First-principles data

| Crystal | Case | Theory | Interatomic distance from F to each of its 2 nearest Ga among the neighbours of F and of its original site [Å] | F–Ga stretching force constant for the 2 nearest Ga atoms among the neighbors of F and of its initial site [eV/Å²] | F···Ga contact distance for the 3rd to 4th closest of the Ga atoms adjacent to F or to its site before relaxation [Å] | F–Ga bond-stretching force constant (3rd to 4th closest Ga atoms among the neighbours of F and of its original site) [eV/Å²] |
|---|---|---|---|---|---|---|
| gallium(III) arsenide | F incorporated on the As sublattice (FAs), charge q = 0, off-site relaxation of F, quasi-interstitial beside the vacant site | DFT (PBEsol) | 2.04 | 2.1 | 2.97 | 0.0 |